Simulation summary

MACE-MPA-0 (machine-learned potential) gives Fe$_2$RhRuSi$_4$Sr$_2$ (C222, orthorhombic) (remark: without LO-TO splitting) a highest Γ-point phonon frequency of 362 1/cm.
DFT-PBEsol predicts that Co$_4$Si$_4$TaZr (Cmmm, orthorhombic) ((001) plane strained biaxially by +1.6%) has an atomic volume of 13.0 Å^3/atom.
TASK gives LaTaN2O (Fmm2) an electron effective mass m* of 0.41 m_e.
PET-MAD-S 1.6 (machine-learned potential) predicts that Ge$_3$S$_2$Se$_3$Sn$_2$ (R3m, rhombohedral) (under an applied pressure of 2 GPa) (remark: without LO-TO splitting) has a highest Γ-point phonon frequency of 266 1/cm.
DFT-PBEsol predicts that Cd$_3$MgO$_6$Zn$_2$ (P3m1, trigonal) has a Hill-averaged shear modulus G$_H$ of 23.85 GPa, a modulus of elasticity (Hill average) of 66.87 GPa, a stiffness matrix element C11 of 142.4 GPa, a stiffness matrix element C12 of 90.32 GPa, a stiffness matrix element C13 of 96.86 GPa and a stiffness matrix element C33 of 183.2 GPa.
DFT-r2SCAN predicts that B$_2$C$_2$Mg (Pnnm, orthorhombic) (shear strain of +1.8% between the [010] and [001] directions) (remark: without LO-TO splitting) has a highest Γ-point phonon frequency of 1164 1/cm.
DFT-r2SCAN gives Cd$_2$CuPt$_3$ (P$\bar{3}$m1, trigonal) (using the Pt$_3$Ag$_2$Cu cell parameters) an average nearest-neighbour interatomic distance of 2.695 Å and a mean bond length between the Cd site and its 12 nearest neighbours of 2.826 Å.
rev-vdW-DF2 gives CdHgS$_5$Zn$_3$ (R3m, rhombohedral) a calculated band gap of 0.72 eV.